Computed values

Within DFT (r2SCAN), a two-dimensional structure of HfZr2S6 is found to have a CBM depth below vacuum of 5.2 eV.